Simulation summary

According to PBEsol on rescaled r2SCAN geometries, a substrate-free layer, 0.77 nm thick, parallel to the (100) plane of nickel monosilicide [Pnma] (12 atomic layers, Si termination top and bottom, bulk-truncated d<sub>12</sub>(Si–Ni) = 0.87 Å) has a Fermi-level DOS per atom of 0.478 states/(eV atom).
According to RPBE on rescaled r2SCAN geometries, a free-standing 0.48 nm diameter [2-1-10] nanowire of NbSi2 [P6222] (6 atoms per repeat, as Nb2Si4) (remark: partly reconstructed from the ideal cut) has an electronic DOS per atom at the Fermi energy (smearing applied, Fermi energy in the bandgap) of 0.103 states/(eV atom).
According to DFT-r2SCAN, a substrate-free layer, 0.73 nm thick, parallel to the (010) plane of titanium monosilicide [Pnma] (4-atomic-layer-thick film) has a Fermi-level DOS per atom of 0.445 states/(eV atom).
At the DFT-r2SCAN level, a substrate-free layer, 0.63 nm thick, parallel to the (100) plane of molybdenum [Im-3m] (4 atomic layers thick, top surface covered by an ordered chlorine overlayer at 10.1 atoms nm⁻²) shows a DOS at E<sub>F</sub> per conductor atom of 0.535 states/(eV atom).
At the DFT-r2SCAN level, a substrate-free layer, 1.75 nm thick, parallel to the (110) plane of gold [Fm-3m] (12-atomic-layer-thick film) shows a Fermi-level DOS per atom of 0.301 states/(eV atom).
At the PBEsol + non-self-consistent spin-orbit coupling on rescaled r2SCAN geometries level, a substrate-free layer, 1.81 nm thick, parallel to the (111) plane of tantalum metal [Im-3m] (19-atomic-layer-thick film) (remark: functionals differ widely on its moments) shows a Fermi-level DOS per atom of 1.47 states/(eV atom).
At the DFT-r2SCAN level, a freestanding [111]-oriented nanowire, 0.99 nm in diameter, of niobium metal [Im-3m] (12 atoms per period) (remark: the relaxation wasn't fully converged; magnetic here, unlike the bulk, perhaps spuriously; functionals differ widely on its moments) shows a Fermi-level DOS per atom of 1.00 states/(eV atom).
At the DFT-r2SCAN level, a free-standing 0.71 nm thick (100) film of CoSi2 [Fm-3m] (5 atomic layers, both faces Si-terminated, with 7.1 O atoms/nm² adsorbed in an ordered layer on the top face) shows a DOS at E<sub>F</sub> per conductor atom of 0.414 states/(eV atom).
According to r2SCAN on PBEsol geometries, randomly located oxygen interstitial defects (O_i) in nickel monoaluminide [Pm-3m] (N<sub>defects</sub>/N<sub>sites</sub> = 6.1/100) (remark: not fully relaxed) has a Fermi-level DOS per atom of 0.37 states/(eV atom).
According to PBEsol on rescaled r2SCAN geometries, a freestanding [111]-oriented nanowire, 1.46 nm in diameter, of PtAl [P2<sub>1</sub>3] (98 atoms per unit cell, composition Al<sub>49</sub>Pt<sub>49</sub>) has a Fermi-level DOS per atom of 0.408 states/(eV atom).
At the DFT-r2SCAN level, a substrate-free layer, 3.01 nm thick, parallel to the (111) plane of rhodium aluminide [Pm-3m] (atomic layers: 35, termination: Al on both faces) shows a Fermi-level DOS per atom of 0.225 states/(eV atom).
At the r2SCAN on PBEsol geometries level, P randomly substituted for Si in moly disilicide [I4/mmm] (concentration 5% on the silicon sublattice, 3.2 per 100 sites overall) shows a Fermi-level DOS per atom of 0.11 states/(eV atom).